Computed values

| crystal | space group | theory | computed energy gap [eV] |
|---|---|---|---|
| HgHfCl6 | R-3 | DD-RSH-CAM with spin-orbit coupling | 4.6 |